DFT results

With RPBE on rescaled r²SCAN geometries, we obtain for cleavage fracture on a (100) plane decorated with Hf_Ti substitutional defects in TiN (Fm3̄m) (Hf sheet, 2.79 per nm² or 1 per 4 primitive cells of the plane, charge-balanced cell, separation between atomic planes 2.12 Å apart, outermost atoms Ti and N on either side) (remark: not checked against measurements) a change in relaxed work of separation per Hf atom (bulk-to-surface segregation energy, negative if embrittling) of -0.35 eV, a change in relaxed work of separation ΔW_sep/W_sep,0 relative to the pure crystal of -7.6 % and an ideal work of separation to form two relaxed surfaces of 1.889 J m-2.